Relaxed structures from a DFT study of Ir on Nb's site at the 1/2⟨111⟩ screw dislocation in Nb (Im-3m)

They can include metastable forms and reference structures, such as a clean host or a free molecule. Learned potentials proposed many of the starting structures, and made any amorphous part.

The defect in the dipole's cell (IrNb404), relaxed in PBEsol with the first 222 atoms held:
405
Lattice="20.0833 -20.8592 1.4861 20.0833 20.8592 -1.4861 0 0 8.5031" pbc="T T T"
Nb 34.175 3.365 -0.151
Nb 6.013 5.881 -0.106
Nb 15.473 -1.025 0.122
Nb 30.237 1.029 0.224
Nb 10.142 3.651 0.221
Nb 30.234 5.734 0.209
Nb 27.484 -3.616 0.392
Nb 11.457 -8.085 0.644
Nb 11.462 -3.385 0.558
Nb 32.935 1.031 0.701
Nb 8.775 1.329 0.714
Nb 36.821 3.387 0.676
Nb 4.669 3.598 0.686
Nb 26.17 -1.316 1.019
Nb 18.139 -1.093 1.017
Nb 32.847 5.721 0.962
Nb 8.76 5.883 1.038
Nb 22.065 -3.538 1.114
Nb 18.024 -5.757 1.225
Nb 31.607 -1.334 1.165
Nb 7.447 -1.036 1.178
Nb 18.022 -15.104 1.255
Nb 22.016 -12.722 1.275
Nb 18.009 -10.43 1.293
Nb 22.019 -8.134 1.258
Nb 26.105 -5.878 1.344
Nb 14.088 -3.372 1.294
Nb 28.92 3.38 1.321
Nb 26.103 -10.428 1.428
Nb 14.072 -8.076 1.438
Nb 14.071 -12.788 1.451
Nb 35.56 1.017 1.526
Nb 3.401 1.272 1.47
Nb 10.148 -5.739 1.67
Nb 30.24 -3.655 1.658
Nb 10.145 -1.034 1.655
Nb 7.389 3.617 1.793
Nb 20.811 -1.182 1.946
Nb 31.551 3.379 1.945
Nb 20.809 -19.681 2.008
Nb 31.542 8.079 2.007
Nb 20.682 -5.812 2.14
Nb 24.762 -3.595 2.12
Nb 16.736 -3.391 2.119
Nb 28.871 -1.329 2.136
Nb 12.847 -1.041 2.131
Nb 20.678 -15.047 2.173
Nb 20.67 -10.429 2.211
Nb 16.691 -12.777 2.273
Nb 24.733 -12.705 2.3
Nb 24.736 -8.151 2.282
Nb 16.692 -8.084 2.259
Nb 12.761 -5.727 2.421
Nb 38.224 1.089 2.424
Nb 6.077 1.315 2.434
Nb 12.764 -10.432 2.472
Nb 28.852 -5.884 2.488
Nb 27.535 1.036 2.581
Nb 11.511 1.324 2.578
Nb 34.175 3.365 2.683
Nb 6.013 5.881 2.729
Nb 8.831 -3.384 2.768
Nb 23.49 -1.273 2.89
Nb 19.394 -3.457 3.008
Nb 15.473 -1.025 2.956
Nb 30.234 5.734 3.043
Nb 19.392 -17.403 3.054
Nb 19.336 -8.107 3.14
Nb 23.378 -5.862 3.127
Nb 30.237 1.029 3.058
Nb 10.142 3.651 3.055
Nb 15.39 -15.137 3.239
Nb 23.371 -14.994 3.162
Nb 19.334 -12.752 3.156
Nb 23.37 -10.428 3.205
Nb 15.388 -5.726 3.211
Nb 27.484 -3.616 3.227
Nb 15.38 -10.431 3.275
Nb 27.473 -12.699 3.39
Nb 27.478 -8.159 3.373
Nb 11.462 -3.385 3.392
Nb 11.457 -8.085 3.478
Nb 32.935 1.031 3.535
Nb 8.775 1.329 3.548
Nb 36.821 3.387 3.51
Nb 4.669 3.598 3.52
Nb 32.847 5.721 3.796
Nb 22.065 -3.538 3.949
Nb 26.17 -1.316 3.853
Nb 18.139 -1.093 3.851
Nb 8.76 5.883 3.872
Nb 22.059 -17.322 4
Nb 31.607 -1.334 3.999
Nb 7.447 -1.036 4.012
Nb 18.022 -15.104 4.089
Nb 22.016 -12.722 4.109
Nb 18.009 -10.43 4.128
Nb 22.019 -8.134 4.092
Nb 18.024 -5.757 4.059
Nb 14.088 -3.372 4.128
Nb 26.105 -5.878 4.179
Nb 28.92 3.38 4.155
Nb 14.071 -12.788 4.286
Nb 26.103 -10.428 4.262
Nb 14.072 -8.076 4.272
Nb 3.401 1.272 4.305
Nb 35.56 1.017 4.36
Nb 10.148 -5.739 4.504
Nb 30.24 -3.655 4.492
Nb 10.145 -1.034 4.489
Nb 7.389 3.617 4.627
Nb 20.809 -19.681 4.843
Nb 20.811 -1.182 4.78
Nb 31.551 3.379 4.78
Nb 31.542 8.079 4.841
Nb 20.678 -15.047 5.007
Nb 20.67 -10.429 5.046
Nb 20.682 -5.812 4.975
Nb 24.762 -3.596 4.954
Nb 16.736 -3.391 4.953
Nb 28.871 -1.329 4.97
Nb 12.847 -1.041 4.966
Nb 16.691 -12.777 5.107
Nb 24.733 -12.705 5.135
Nb 24.736 -8.151 5.116
Nb 16.692 -8.084 5.093
Nb 12.764 -10.432 5.306
Nb 28.852 -5.884 5.322
Nb 12.761 -5.727 5.255
Nb 38.224 1.089 5.258
Nb 6.077 1.315 5.268
Nb 27.535 1.036 5.416
Nb 11.511 1.324 5.412
Nb 34.175 3.365 5.518
Nb 8.831 -3.384 5.602
Nb 6.013 5.881 5.563
Nb 23.49 -1.273 5.725
Nb 19.394 -3.457 5.843
Nb 15.473 -1.025 5.79
Nb 19.392 -17.404 5.888
Nb 30.237 1.029 5.892
Nb 10.142 3.651 5.89
Nb 30.234 5.734 5.878
Nb 23.371 -14.994 5.996
Nb 19.334 -12.752 5.99
Nb 23.37 -10.427 6.039
Nb 19.336 -8.107 5.975
Nb 23.378 -5.862 5.961
Nb 15.388 -5.726 6.045
Nb 15.39 -15.137 6.073
Nb 15.38 -10.431 6.11
Nb 27.484 -3.616 6.061
Nb 27.473 -12.699 6.225
Nb 27.478 -8.159 6.207
Nb 11.462 -3.385 6.226
Nb 11.457 -8.085 6.313
Nb 36.821 3.387 6.344
Nb 32.935 1.031 6.37
Nb 8.775 1.329 6.382
Nb 4.669 3.598 6.355
Nb 32.847 5.721 6.63
Nb 26.17 -1.316 6.688
Nb 18.139 -1.093 6.686
Nb 8.76 5.883 6.706
Nb 22.059 -17.322 6.834
Nb 22.065 -3.538 6.783
Nb 31.607 -1.334 6.833
Nb 7.447 -1.036 6.847
Nb 18.022 -15.104 6.923
Nb 22.016 -12.722 6.943
Nb 22.019 -8.134 6.926
Nb 18.024 -5.757 6.894
Nb 18.009 -10.43 6.962
Nb 26.105 -5.878 7.013
Nb 14.088 -3.372 6.962
Nb 28.92 3.38 6.99
Nb 14.071 -12.788 7.12
Nb 26.103 -10.428 7.097
Nb 14.072 -8.075 7.106
Nb 3.401 1.272 7.139
Nb 35.56 1.017 7.195
Nb 10.148 -5.739 7.339
Nb 30.24 -3.655 7.327
Nb 10.145 -1.034 7.324
Nb 7.389 3.617 7.461
Nb 20.811 -1.182 7.614
Nb 31.551 3.379 7.614
Nb 20.809 -19.681 7.677
Nb 31.542 8.079 7.675
Nb 20.678 -15.047 7.841
Nb 20.682 -5.812 7.809
Nb 24.762 -3.595 7.789
Nb 16.736 -3.391 7.787
Nb 28.871 -1.329 7.804
Nb 12.847 -1.041 7.8
Nb 16.691 -12.777 7.942
Nb 20.67 -10.429 7.88
Nb 16.692 -8.084 7.927
Nb 24.733 -12.705 7.969
Nb 24.736 -8.151 7.951
Nb 12.764 -10.432 8.14
Nb 12.761 -5.727 8.089
Nb 38.224 1.089 8.092
Nb 6.077 1.315 8.103
Nb 28.852 -5.884 8.157
Nb 11.511 1.324 8.247
Nb 27.535 1.036 8.25
Nb 8.831 -3.384 8.437
Nb 23.49 -1.273 8.559
Nb 19.392 -17.403 8.723
Nb 19.394 -3.457 8.677
Nb 23.371 -14.994 8.831
Nb 19.334 -12.752 8.824
Nb 19.336 -8.107 8.809
Nb 23.378 -5.862 8.795
Nb 15.39 -15.137 8.907
Nb 15.38 -10.431 8.944
Nb 23.37 -10.427 8.874
Nb 15.388 -5.726 8.88
Nb 27.478 -8.159 9.042
Nb 27.473 -12.699 9.059
Nb 22.059 -17.322 9.669
Nb 20.989 17.393 -1.176
Nb 11.53 10.426 -0.654
Nb 27.612 10.428 -0.589
Nb 23.671 8.089 -0.377
Nb 15.662 8.154 -0.401
Nb 15.665 12.692 -0.418
Nb 23.672 12.763 -0.392
Nb 19.699 5.826 -0.261
Nb 19.709 10.424 -0.298
Nb 19.703 15.024 -0.292
Nb 23.644 3.391 -0.242
Nb 15.623 3.594 -0.239
Nb 19.572 1.182 -0.067
Nb 19.574 19.672 -0.13
Nb 10.149 8.155 0.206
Nb 36.982 -1.279 0.41
Nb 4.822 -1.023 0.352
Nb 26.299 8.076 0.445
Nb 26.299 12.779 0.431
Nb 14.285 5.878 0.537
Nb 14.283 10.424 0.451
Nb 26.293 3.37 0.585
Nb 18.37 8.145 0.629
Nb 22.35 10.425 0.592
Nb 18.373 12.702 0.613
Nb 22.358 15.097 0.621
Nb 22.356 5.755 0.651
Nb 18.325 17.308 0.714
Nb 31.625 -5.891 0.842
Nb 18.319 3.542 0.765
Nb 7.531 -5.728 0.919
Nb 22.242 1.09 0.862
Nb 14.214 1.313 0.86
Nb 35.716 -3.606 1.195
Nb 3.56 -3.396 1.202
Nb 28.921 8.08 1.237
Nb 12.912 8.158 1.339
Nb 12.916 12.691 1.321
Nb 24.979 10.426 1.445
Nb 12.899 3.614 1.488
Nb 24.986 5.727 1.501
Nb 17.042 10.423 1.516
Nb 24.984 15.126 1.473
Nb 17.013 5.873 1.59
Nb 21.022 8.129 1.577
Nb 21.024 12.722 1.563
Nb 17.02 14.974 1.556
Nb 10.146 -10.432 1.684
Nb 30.237 -8.16 1.674
Nb 20.99 3.46 1.701
Nb 20.992 17.392 1.656
Nb 24.908 1.022 1.756
Nb 16.894 1.271 1.824
Nb 34.377 -5.89 1.988
Nb 6.206 -3.373 2.03
Nb 11.535 5.882 2.226
Nb 11.534 10.425 2.183
Nb 27.613 10.427 2.243
Nb 34.307 -1.323 2.279
Nb 2.158 -1.095 2.29
Nb 27.616 5.726 2.294
Nb 15.657 8.153 2.431
Nb 15.66 12.694 2.413
Nb 23.673 12.763 2.439
Nb 28.858 -10.43 2.533
Nb 23.673 8.089 2.453
Ir 19.705 10.424 2.497
Nb 19.701 15.029 2.538
Nb 23.643 3.393 2.595
Nb 15.623 3.595 2.591
Nb 19.697 5.822 2.57
Nb 8.836 -8.084 2.709
Nb 19.574 19.671 2.705
Nb 19.571 1.183 2.767
Nb 32.995 -3.624 2.922
Nb 10.151 8.156 3.04
Nb 36.983 -1.279 3.244
Nb 4.822 -1.024 3.186
Nb 26.303 8.077 3.279
Nb 14.297 10.424 3.286
Nb 26.305 12.778 3.266
Nb 26.291 3.371 3.418
Nb 14.284 5.874 3.372
Nb 18.375 8.16 3.443
Nb 22.332 10.426 3.407
Nb 18.377 12.688 3.427
Nb 22.348 5.771 3.484
Nb 22.349 15.081 3.455
Nb 18.322 17.311 3.549
Nb 18.317 3.541 3.6
Nb 31.627 -5.89 3.677
Nb 22.241 1.092 3.695
Nb 14.213 1.312 3.695
Nb 7.531 -5.729 3.753
Nb 35.716 -3.606 4.026
Nb 3.559 -3.398 4.039
Nb 28.924 8.08 4.071
Nb 12.914 8.158 4.174
Nb 12.917 12.692 4.157
Nb 12.898 3.612 4.321
Nb 24.984 5.731 4.335
Nb 17.03 10.423 4.334
Nb 24.999 10.427 4.275
Nb 24.983 15.122 4.307
Nb 17.005 5.857 4.422
Nb 21.032 8.119 4.396
Nb 21.033 12.732 4.381
Nb 17.01 14.991 4.388
Nb 10.15 -10.432 4.519
Nb 30.238 -8.161 4.507
Nb 20.987 3.464 4.536
Nb 20.99 17.388 4.491
Nb 24.907 1.023 4.591
Nb 16.893 1.27 4.658
Nb 34.376 -5.886 4.823
Nb 6.205 -3.375 4.863
Nb 11.531 10.426 5.014
Nb 34.305 -1.321 5.115
Nb 2.157 -1.097 5.123
Nb 27.617 5.726 5.127
Nb 11.534 5.881 5.06
Nb 27.614 10.428 5.079
Nb 15.666 12.692 5.243
Nb 23.673 8.095 5.285
Nb 15.664 8.154 5.26
Nb 19.709 10.425 5.298
Nb 23.673 12.757 5.27
Nb 28.857 -10.43 5.367
Nb 23.644 3.392 5.427
Nb 15.621 3.592 5.427
Nb 19.696 5.827 5.401
Nb 19.7 15.023 5.369
Nb 8.839 -8.084 5.542
Nb 19.573 19.672 5.539
Nb 19.57 1.182 5.601
Nb 32.993 -3.622 5.756
Nb 10.151 8.157 5.874
Nb 4.821 -1.025 6.021
Nb 36.982 -1.277 6.078
Nb 26.304 8.073 6.111
Nb 14.28 10.423 6.127
Nb 26.305 12.782 6.098
Nb 14.281 5.877 6.203
Nb 26.292 3.37 6.252
Nb 22.359 5.753 6.326
Nb 18.369 8.144 6.293
Nb 22.354 10.425 6.258
Nb 18.372 12.705 6.277
Nb 22.361 15.099 6.298
Nb 18.319 3.541 6.433
Nb 18.325 17.31 6.382
Nb 31.626 -5.889 6.511
Nb 22.242 1.091 6.529
Nb 14.212 1.31 6.53
Nb 7.531 -5.729 6.586
Nb 35.714 -3.603 6.862
Nb 3.561 -3.397 6.871
Nb 28.923 8.08 6.907
Nb 12.913 8.156 7.009
Nb 12.917 12.693 6.991
Nb 25.003 10.427 7.102
Nb 24.987 15.124 7.142
Nb 12.899 3.613 7.157
Nb 24.988 5.73 7.17
Nb 17.003 5.855 7.249
Nb 21.035 8.115 7.234
Nb 17.027 10.423 7.173
Nb 21.037 12.735 7.219
Nb 17.01 14.992 7.215
Nb 30.238 -8.161 7.341
Nb 10.149 -10.432 7.353
Nb 24.908 1.021 7.425
Nb 20.986 3.458 7.373
Nb 16.893 1.271 7.493
Nb 34.373 -5.889 7.654
Nb 6.205 -3.373 7.697
Nb 34.305 -1.32 7.95
Nb 11.534 5.882 7.894
Nb 2.158 -1.096 7.957
Nb 27.616 5.725 7.962
Nb 28.856 -10.43 8.202
Nb 8.839 -8.084 8.379
Nb 32.994 -3.624 8.592

The defect in the perfect supercell (IrNb215), relaxed in PBEsol with the first 36 atoms held:
216
Lattice="21.3781 0 -0.9448 12.0252 20.8283 0 0 0 8.5031" pbc="T T T"
Nb 8.017 9.257 0
Nb 12.025 11.571 0
Nb 24.05 13.886 0
Nb 20.042 16.2 0
Nb 10.689 9.257 0.945
Nb 6.681 11.571 0.945
Nb 18.706 13.886 0.945
Nb 22.714 16.2 0.945
Nb 9.353 6.943 1.89
Nb 9.353 11.571 1.89
Nb 21.378 13.886 1.89
Nb 21.378 18.514 1.89
Nb 8.017 9.257 2.834
Nb 12.025 11.571 2.834
Nb 24.05 13.886 2.834
Nb 20.042 16.2 2.834
Nb 10.689 9.257 3.779
Nb 6.681 11.571 3.779
Nb 18.706 13.886 3.779
Nb 22.714 16.2 3.779
Nb 9.353 6.943 4.724
Nb 9.353 11.571 4.724
Nb 21.378 13.886 4.724
Nb 21.378 18.514 4.724
Nb 8.017 9.257 5.669
Nb 12.025 11.571 5.669
Nb 24.05 13.886 5.669
Nb 20.042 16.2 5.669
Nb 10.689 9.257 6.614
Nb 6.681 11.571 6.614
Nb 18.706 13.886 6.614
Nb 22.714 16.2 6.614
Nb 9.353 6.943 7.558
Nb 9.353 11.571 7.558
Nb 21.378 13.886 7.558
Nb 21.378 18.514 7.558
Nb 21.362 0.028 -0.936
Nb 8.013 0.001 0
Nb 16.047 0.008 0.002
Nb 3.987 2.315 0.001
Nb 12.031 2.314 0.004
Ir 20.042 2.313 0.001
Nb 8.013 4.629 0.001
Nb 16.047 4.621 0.001
Nb 24.036 4.62 0
Nb 12.031 6.939 0.002
Nb 20.042 6.927 0.001
Nb 16.037 9.252 -0.001
Nb 24.047 9.252 0.001
Nb 20.043 11.566 0.001
Nb 8.019 13.889 0.001
Nb 16.033 13.885 -0.001
Nb 12.026 16.207 -0.002
Nb 28.062 16.205 0
Nb 16.026 18.517 -0.004
Nb 24.055 18.517 0.001
Nb 32.067 18.53 0.001
Nb 2.659 0.007 0.945
Nb 10.693 0 0.944
Nb 18.722 0.031 0.939
Nb 6.675 2.314 0.941
Nb 14.718 2.314 0.945
Nb 22.68 2.312 0.937
Nb 10.693 4.628 0.945
Nb 18.723 4.6 0.938
Nb 6.676 6.939 0.944
Nb 14.705 6.939 0.949
Nb 22.705 6.925 0.942
Nb 18.705 9.25 0.948
Nb 14.698 11.572 0.947
Nb 22.712 11.568 0.944
Nb 10.688 13.891 0.945
Nb 26.723 13.886 0.946
Nb 14.694 16.204 0.947
Nb 30.73 16.207 0.948
Nb 18.701 18.518 0.944
Nb 26.729 18.518 0.949
Nb 5.339 0.005 1.891
Nb 13.371 0.004 1.889
Nb 21.369 0.015 1.881
Nb 9.355 2.315 1.89
Nb 17.389 2.314 1.884
Nb 5.338 4.623 1.89
Nb 13.372 4.624 1.89
Nb 21.368 4.612 1.881
Nb 17.372 6.94 1.891
Nb 25.378 6.935 1.887
Nb 21.376 9.246 1.887
Nb 5.342 9.253 1.888
Nb 13.363 9.256 1.889
Nb 17.371 11.571 1.89
Nb 25.385 11.569 1.889
Nb 13.358 13.888 1.889
Nb 17.367 16.204 1.889
Nb 25.388 16.201 1.89
Nb 13.351 18.531 1.887
Nb 29.398 18.518 1.891
Nb 8.017 0.001 2.833
Nb 16.051 0.008 2.833
Nb 4.005 2.314 2.832
Nb 12.029 2.314 2.834
Nb 20.042 2.313 2.799
Nb 8.018 4.628 2.834
Nb 16.052 4.619 2.833
Nb 24.035 4.617 2.83
Nb 12.03 6.941 2.836
Nb 20.04 6.924 2.832
Nb 16.035 9.255 2.834
Nb 24.048 9.252 2.832
Nb 20.041 11.567 2.834
Nb 8.017 13.887 2.835
Nb 16.032 13.889 2.834
Nb 12.023 16.211 2.833
Nb 28.061 16.204 2.837
Nb 16.026 18.521 2.832
Nb 24.055 18.516 2.835
Nb 32.066 18.533 2.832
Nb 2.656 0.01 3.774
Nb 10.691 0 3.779
Nb 18.715 0.014 3.787
Nb 6.679 2.315 3.778
Nb 14.695 2.313 3.79
Nb 22.699 2.314 3.784
Nb 10.692 4.628 3.78
Nb 18.714 4.615 3.785
Nb 6.677 6.94 3.778
Nb 14.703 6.937 3.781
Nb 22.715 6.943 3.785
Nb 18.709 9.251 3.78
Nb 14.697 11.573 3.78
Nb 22.713 11.568 3.777
Nb 10.687 13.89 3.779
Nb 26.723 13.885 3.78
Nb 14.696 16.203 3.778
Nb 18.702 18.518 3.778
Nb 26.727 18.52 3.782
Nb 5.337 0.002 4.723
Nb 13.368 0.001 4.725
Nb 21.371 0.014 4.719
Nb 9.353 2.314 4.724
Nb 17.385 2.314 4.72
Nb 5.337 4.628 4.723
Nb 13.369 4.627 4.726
Nb 21.369 4.615 4.718
Nb 17.369 6.946 4.717
Nb 21.375 9.25 4.723
Nb 5.343 9.255 4.721
Nb 13.363 9.255 4.726
Nb 17.372 11.569 4.726
Nb 25.387 11.572 4.724
Nb 13.36 13.888 4.723
Nb 9.355 16.207 4.725
Nb 17.368 16.202 4.723
Nb 25.388 16.202 4.727
Nb 13.363 18.51 4.732
Nb 29.394 18.513 4.719
Nb 8.014 0 5.669
Nb 16.049 0.011 5.675
Nb 4.011 2.316 5.66
Nb 12.027 2.314 5.67
Nb 20.042 2.315 5.706
Nb 8.014 4.629 5.67
Nb 16.049 4.619 5.674
Nb 24.032 4.62 5.672
Nb 4.004 6.937 5.666
Nb 12.029 6.938 5.67
Nb 20.043 6.924 5.673
Nb 16.035 9.253 5.671
Nb 24.048 9.253 5.667
Nb 20.044 11.567 5.67
Nb 8.018 13.889 5.671
Nb 16.034 13.883 5.668
Nb 12.022 16.205 5.669
Nb 28.061 16.204 5.672
Nb 16.028 18.519 5.668
Nb 24.053 18.517 5.67
Nb 32.069 18.533 5.673
Nb 2.654 0.009 6.616
Nb 10.688 0.001 6.614
Nb 18.716 0.016 6.624
Nb 6.677 2.315 6.614
Nb 14.701 2.315 6.617
Nb 22.695 2.314 6.621
Nb 10.688 4.628 6.615
Nb 18.715 4.613 6.624
Nb 6.675 6.941 6.613
Nb 14.706 6.935 6.617
Nb 22.711 6.939 6.613
Nb 18.708 9.246 6.616
Nb 14.7 11.568 6.614
Nb 22.715 11.57 6.613
Nb 10.69 13.889 6.614
Nb 26.724 13.888 6.615
Nb 14.696 16.201 6.614
Nb 30.733 16.21 6.617
Nb 18.701 18.516 6.613
Nb 26.731 18.522 6.617
Nb 5.334 0.005 7.559
Nb 13.367 0.005 7.558
Nb 9.35 2.314 7.559
Nb 17.403 2.316 7.568
Nb 5.334 4.625 7.559
Nb 13.367 4.624 7.558
Nb 21.361 4.597 7.566
Nb 17.38 6.926 7.562
Nb 25.38 6.939 7.554
Nb 21.379 9.249 7.556
Nb 5.344 9.255 7.558
Nb 13.364 9.252 7.559
Nb 17.373 11.569 7.559
Nb 25.386 11.57 7.557
Nb 13.361 13.886 7.558
Nb 17.368 16.201 7.559
Nb 25.389 16.204 7.56
Nb 13.359 18.517 7.558
Nb 29.405 18.531 7.563
